Simulation summary

compound	case	functional	remark	electric quadrupole interaction constant C_Q(⁶⁷Zn) [MHz]	quadrupolar asymmetry parameter η$_{Q}$
amorphous InGaZnO4	Zn atom (bonded to 5 O; 3.97 Å from the defect) at interstitial H (charge -1; as H on metal; nearest metals Zn at 1.7 Å, In at 1.9 Å, Zn at 2.4 Å, In at 3.1 Å and Ga at 3.5 Å)	r2SCAN	such values missed their lab check; a learned potential made the glass; usually not the lowest form at this charge	21.3	0.52